| compound | symmetry | system | method | result |
|---|---|---|---|---|
| LaSrNaBr6 | P3 | - | r²SCAN+rVV10 | mass density 4.68 g cm⁻³; E_compound − E_competing phases -3 meV/atom; cohesive energy (E_coh) 4.03 eV per atom |
| RuRbO3 | P63/mmc | - | DFT (r2SCAN) | maximum on-site magnetic moment 1.21 Bohr magnetons; Js 0.00 T; energy advantage of parallel spin alignment over the best alternative arrangement -251 meV per magnetic atom |
| Sc2MnO2I4 | P-4m2 | - | DFT (r2SCAN) | r2SCAN saturation magnetization μ_0M_s 0.00 T |
| IrCo3 | P63/mmc | - | DFT (r2SCAN) | maximum on-site magnetic moment 2.02 Bohr magnetons; Js 1.60 T; absolute spin polarisation at the Fermi level 59 %; energy advantage of parallel spin alignment over the best alternative arrangement 44 meV per magnetic atom |
| CuHgSeBr | Pmma | - | r²SCAN+D4 | enthalpy of formation -0.34 eV per atom |
| Li2V(PO4)F2 | C2 | element: Li | r²SCAN+U | average lithium binding energy Eb 4.32 eV per atom; average open-circuit voltage (OCV) for full lithium removal 4.32 V; (V_filled − V_empty)/V_empty for Li insertion 11.3 %; energy of the fully Li-extracted structure relative to competing phases 80 meV/atom; specific energy as a positive electrode material in lithium cells 1169 Wh/kg |
| Ni2K3Br4Cl3 | Immm | - | r²SCAN+rVV10 | maximum on-site magnetic moment 1.49 Bohr magnetons; Js 0.00 T; energy advantage of parallel spin alignment over the best alternative arrangement -199 meV per magnetic atom |
| PdNa2P | R3m | - | DFT (PBEsol) | magnetization M 0.00 μB/atom |